DFT results

Q: What does rSCAN give for BaSrNiH4 in Cmcm?
A: The calculated band gap is 0.8 eV.